Task: estimate the r2SCAN+rVV10//rev-vdW-DF2 result for C2H6 adsorbed on the Si-terminated (10-11) surface of hexagonal MoSi2 (remark: the same calculation in rev-vdW-DF2 missed its lab check on binding energies).
Answer: Gibbs adsorption energy within the harmonic approximation at 200 °C and 10 Pa 0.70 eV, Gibbs adsorption energy within the harmonic approximation at 300 °C and 10 Pa 0.88 eV and Gibbs adsorption energy within the harmonic approximation at 400 °C and 10 Pa 1.06 eV

Q: What does optB88-vdW//rev-vdW-DF2 give for EtCpH adsorbed on the Mo(110) surface (EtCpH: 1-ethylcyclopentadiene) (remark: the same calculation in rev-vdW-DF2 missed its lab check on binding energies)?
A: The Gibbs adsorption energy within the harmonic approximation at 200 °C and 10 Pa is -1.08 eV, the Gibbs adsorption energy within the harmonic approximation at 300 °C and 10 Pa is -0.78 eV and the Gibbs adsorption energy within the harmonic approximation at 400 °C and 10 Pa is -0.48 eV.

Task: estimate the r2SCAN+rVV10//rev-vdW-DF2 result for CH3CCH on Rh(111) (remark: the same calculation in rev-vdW-DF2 missed its lab check on binding energies; the slab's lower magnetic state isn't used).
Answer: Gibbs adsorption energy within the harmonic approximation at 200 °C and 10 Pa -1.84 eV, Gibbs adsorption energy within the harmonic approximation at 300 °C and 10 Pa -1.58 eV and Gibbs adsorption energy within the harmonic approximation at 400 °C and 10 Pa -1.32 eV